Computed values

Formula; Space group; Case; Theory; Valence band maximum below the vacuum level [eV]
HfZr2S6; C2/m; sheet, 1 layer; rev-vdW-DF2; 6.69
Sc2YN3; -; slab cut parallel to the (110) plane, approximately 9 Å thick, {100} in cubic notation, with gallium replacing the outermost yttrium; PBEsol; 4.39
stannic oxide; -; slab cut parallel to the (100) plane, ≈12-Å-thick layer; r2SCAN; 8.48
GeSi2N4; P21/m; (010) surface, 5.9 Å film; PBE; 6.02